Simulation summary

We ran r2SCAN-D4/SMD//B3LYP-D4 on the Si–N bond-breaking reaction between HF2⁻ and a cluster mimicking silicon nitride (Si(OH)3-NHSiH3) under aqueous conditions (6 extra explicit H2O, [etchant] = 1 M, associative pathway) (remark: this method missed its lab check; the change with temperature is unreliable; ωB97M-V's Si-N barriers are far below those from measured etch rates) and found that its log10 of the Eyring rate per bond in s⁻¹ (80 °C, 1 mol/L of etchant) is 4.4. We ran r2SCAN-D4/SMD//B3LYP-D4 on the aqueous oxidation of the Ge-Ge bond of GeH3-GeH3 (a cluster model of germanium) by H2O2 with HF (concerted oxidation pathway, 3 extra explicit waters, 1 mol L⁻¹ pre-associated etchant) (remark: this method missed its lab check; the change with temperature is unreliable; B3LYP-D4 and ωB97M-V disagree, so the saddle may be misplaced; ωB97M-V's barriers for Ge and SiGe are far above those from measured etch rates) and found that its log10 of the Eyring rate per bond in s⁻¹ (80 °C, 1 mol/L of preassociated etchant) is -4.1. When the breaking of the Si–Br bond in SiH3-Br by aqueous HF2⁻ (3 extra explicit H2O, [etchant] = 1 M, associative pathway) is calculated with LC-ωPBE-D3(BJ)/SMD//B3LYP-D4 (remark: this method missed its lab check; the change with temperature is unreliable; rough, as its top isn't a saddle), the log10 of the Eyring rate per bond in s⁻¹ (80 °C, 1 mol/L of etchant) is 7.9. We ran LC-ωPBE-D3(BJ)/SMD//B3LYP-D4 on the aqueous cleavage of the Si-O bond of Si(C(CH3)3)(OH)2-OSiH3 (a cluster model of a low-k film or a silane's monolayer) by water (extra explicit H2O: 3, medium: pure water, mechanism: associative) (remark: this method missed its lab check; the change with temperature is unreliable) and found that its log10 of the Eyring rate per bond in s⁻¹ (80 °C, in pure water) is -6.6 and its log10 of the Eyring rate per bond in s⁻¹ (160 °C, in pure water) is -4.9. When Ti–N bond cleavage in Ti(OH)3-NHTi(OH)3 (a cluster model of an oxidized titanium nitride surface) by H2SO4 in aqueous solution (3 extra explicit H2O, [preassociated etchant] = 1 M, via initial coordination of the entering group to the metal) is calculated with r2SCAN-D4/SMD//B3LYP-D4 (remark: this method missed its lab check; the change with temperature is unreliable; the metal has fewer neighbors than in many solids, so may react far more easily than its film; the metal may hold too few waters; ωB97M-V's barriers on metals are below measured ones; forms with a further bridge, which can be much lower, were left out), the log10 of the Eyring rate per bond in s⁻¹ (80 °C, 1 mol/L of preassociated etchant) is 9.1 and the log10 of the Eyring rate per bond in s⁻¹ (160 °C, 1 mol/L of preassociated etchant) is 10.2. When Si-O bond breaking by aqueous HF/H3PO4 etchant in the Si(CH3)2(OH)-OSiH3 cluster model of low-k carbon-doped oxide (3 extra explicit H2O, [preassociated etchant] = 1 M, associative mechanism) is calculated with ωB97M-V/C-PCM//B3LYP-D4 (remark: this method missed its lab check; the change with temperature is unreliable), the log10 of the Eyring rate per bond in s⁻¹ (80 °C, 1 mol/L of preassociated etchant) is -1.1 and the log10 of the Eyring rate per bond in s⁻¹ (160 °C, 1 mol/L of preassociated etchant) is -0.4. When Si-O hydrolysis in Si(NH2)(OH)2-OSiH3 (SiON cluster model, aqueous, NH3-assisted) (3 extra explicit H2O, [etchant] = 1 M, associative pathway) is calculated with r2SCAN-D4/SMD//B3LYP-D4 (remark: this method missed its lab check; the change with temperature is unreliable; probably overstates the barrier, as another protonated group would leave first), the log10 of the Eyring rate per bond in s⁻¹ (80 °C, 1 mol/L of etchant) is 5.0. We ran PBE0-D3(BJ)/SMD//B3LYP-D4 on the aqueous cleavage of the Ge-Si bond of GeH2(SiH3)-SiH3 (a cluster model of SiGe) by water (helped by NH3) (3 further explicit waters, etchant at 1 mol/L, direct path with no adduct) (remark: this method missed its lab check; ωB97M-V's barriers for Ge and SiGe are far above those from measured etch rates) and found that its log10 of the Eyring rate per bond in s⁻¹ (25 °C, 1 mol/L of etchant) is -13.5. When Al(OH)2(H2O)–PH2 + H3O⁺(aq) (Al–P acid hydrolysis, AlP cluster model) (hydrolysis reaction, 3 additional explicit waters, etchant concentration 1 mol/L) is calculated with LC-ωPBE-D3(BJ)/SMD//B3LYP-D4 (remark: this method missed its lab check; the change with temperature is unreliable; the metal has fewer neighbors than in many solids, so may react far more easily than its film; the metal may hold too few waters; ωB97M-V's barriers on metals are below measured ones), the log10 of the Eyring rate per bond in s⁻¹ (80 °C, 1 mol/L of etchant) is 7.6 and the log10 of the Eyring rate per bond in s⁻¹ (160 °C, 1 mol/L of etchant) is 6.6. We ran PBE0-D3(BJ)/SMD//B3LYP-D4 on the aqueous cleavage of the Si-As bond of SiH2(OH)-AsH2 (a cluster model of arsenic-doped silicon) by F⁻ with NH4⁺ (3 extra explicit H2O, [preassociated etchant] = 1 M, associative mechanism) (remark: this method missed its lab check; the change with temperature is unreliable) and found that its log10 of the Eyring rate per bond in s⁻¹ (80 °C, 1 mol/L of preassociated etchant) is 5.4. We ran LC-ωPBE-D3(BJ)/SMD//B3LYP-D4 on the reaction of the HF2⁻ anion with InF2(H2O)–NHIn(OH)2(H2O) (model compound for InN) that cleaves the In–N linkage in water (microsolvated by 3 extra waters, 1 mol/L etchant, metal binds the entering ligand first) (remark: this method missed its lab check; the change with temperature is unreliable; the metal has fewer neighbors than in many solids, so may react far more easily than its film; the metal may hold too few waters; ωB97M-V's barriers on metals are below measured ones; forms with a further bridge, which can be much lower, were left out) and found that its log10 of the Eyring rate per bond in s⁻¹ (80 °C, 1 mol/L of etchant) is 1.7. When Sn–O bond cleavage by H3PO4 in the tin silicate cluster model SnF3-OSi(OH)3 in aqueous solution (microsolvated by 3 extra waters, 1 mol/L etchant, metal binds the entering ligand first) is calculated with LC-ωPBE-D3(BJ)/SMD//B3LYP-D4 (remark: this method missed its lab check; the change with temperature is unreliable; the metal has fewer neighbors than in many solids, so may react far more easily than its film; the metal may hold too few waters; ωB97M-V's barriers on metals are below measured ones; forms with a further bridge, which can be much lower, were left out), the log10 of the Eyring rate per bond in s⁻¹ (80 °C, 1 mol/L of etchant) is 3.1 and the log10 of the Eyring rate per bond in s⁻¹ (160 °C, 1 mol/L of etchant) is 4.8. When the aqueous cleavage of the Si-N bond of Si(NH2)2(OH)-NHSiH3 (a cluster model of silicon nitride) by acid hydrolysis with H3O⁺ (1 further explicit water, etchant at 1 mol/L, associative path) is calculated with r2SCAN-D4/SMD//B3LYP-D4 (remark: this method missed its lab check; the change with temperature is unreliable; probably overstates the barrier, as another protonated group would leave first; with so few waters the barrier may be far off; ωB97M-V's Si-N barriers are far below those from measured etch rates), the log10 of the Eyring rate per bond in s⁻¹ (80 °C, 1 mol/L of etchant) is 0.1 and the log10 of the Eyring rate per bond in s⁻¹ (160 °C, 1 mol/L of etchant) is 2.1. When F⁻ attack on a TiF3-OTi(OH)3 cluster representing TiO2 with Ti–O bond rupture in aqueous medium (microsolvated by 3 extra waters, 1 mol/L etchant, metal binds the entering ligand first) is calculated with LC-ωPBE-D3(BJ)/SMD//B3LYP-D4 (remark: this method missed its lab check; the metal has fewer neighbors than in many solids, so may react far more easily than its film; the metal may hold too few waters; ωB97M-V's barriers on metals are below measured ones; forms with a further bridge, which can be much lower, were left out), the log10 of the Eyring rate per bond in s⁻¹ (25 °C, 1 mol/L of etchant) is 4.4. We ran ωB97M-V/C-PCM//B3LYP-D4 on the hydrolytic cleavage of Si(CH3)F2-OSiH3 (model cluster for low-k SiOCH) at its Si–O bond with the aid of H3PO4 in aqueous medium (3 extra explicit H2O, [etchant] = 1 M, associative pathway) (remark: this method missed its lab check; the change with temperature is unreliable) and found that its log10 of the Eyring rate per bond in s⁻¹ (80 °C, 1 mol/L of etchant) is 1.9 and its log10 of the Eyring rate per bond in s⁻¹ (160 °C, 1 mol/L of etchant) is 2.0. When the Si–Si bond-breaking reaction between HF and the silicon model molecule SiH3-SiH3 in H2O solution (2 extra explicit H2O, [etchant] = 1 M, associative pathway) is calculated with PBE0-D3(BJ)/SMD//B3LYP-D4 (remark: this method missed its lab check; the change with temperature is unreliable), the log10 of the Eyring rate per bond in s⁻¹ (80 °C, 1 mol/L of etchant) is -5.2.